Calculated properties

Compound  Symmetry  Theory  Result
hexagonal Zr3NiPtAuZn3  P-6, no. 174  r2SCAN  states at Fermi level with spin-orbit coupling 0.57 per eV per atom
hexagonal Zr2Ta3Rh  P6_3/mmc, no. 194  r2SCAN  states at Fermi level with spin-orbit coupling 0.60 per eV per atom; cohesive energy with spin-orbit coupling 6.80 eV/atom
tetragonal Ca3Rh2Au  P4/mmm, no. 123  r2SCAN  states at Fermi level with spin-orbit coupling 0.40 per eV per atom
rhombohedral AgSbSe2  R-3m, no. 166  r2SCAN  states at Fermi level with spin-orbit coupling 0.009 per eV per atom
Sc3MgAu2  Pmc21  r2SCAN  states at Fermi level with spin-orbit coupling 0.64 per eV per atom
orthorhombic ScHf3Rh4  Pmmm, no. 47  r2SCAN  states at Fermi level with spin-orbit coupling 0.71 per eV per atom; cohesive energy with spin-orbit coupling 6.33 eV/atom
monoclinic La3Ag4Au2  C2/m, no. 12  r2SCAN  states at Fermi level with spin-orbit coupling 0.77 per eV per atom
orthorhombic Rb3Na4Au4  Immm, no. 71  r2SCAN  states at Fermi level with spin-orbit coupling 0.35 per eV per atom
IrB  P4/nmm  r2SCAN  states at Fermi level with spin-orbit coupling 0.29 per eV per atom; cohesive energy with spin-orbit coupling 6.50 eV/atom
Mn4Ir7Ge6  Im-3m  r2SCAN  states at Fermi level with spin-orbit coupling 0.35 per eV per atom
rhombohedral Y4Ir2Cu  R-3m, no. 166  r2SCAN  states at Fermi level with spin-orbit coupling 0.64 per eV per atom; cohesive energy with spin-orbit coupling 5.38 eV/atom
tetragonal Os2Al3  I4/mmm, no. 139  r2SCAN  states at Fermi level with spin-orbit coupling 0.36 per eV per atom; cohesive energy with spin-orbit coupling 5.81 eV/atom
orthorhombic CaPtGa  Pnma, no. 62  r2SCAN  states at Fermi level with spin-orbit coupling 0.53 per eV per atom
tetragonal Pd4PtIn5  P4/mmm, no. 123  r2SCAN  states at Fermi level with spin-orbit coupling 0.31 per eV per atom
tetragonal V3WMn2  P4/mmm, no. 123  r2SCAN  states at Fermi level with spin-orbit coupling 0.38 per eV per atom; cohesive energy with spin-orbit coupling 4.80 eV/atom
orthorhombic TlNiUTe3  Cmcm, no. 63  r²SCAN+rVV10  states at Fermi level with spin-orbit coupling 0.40 per eV per atom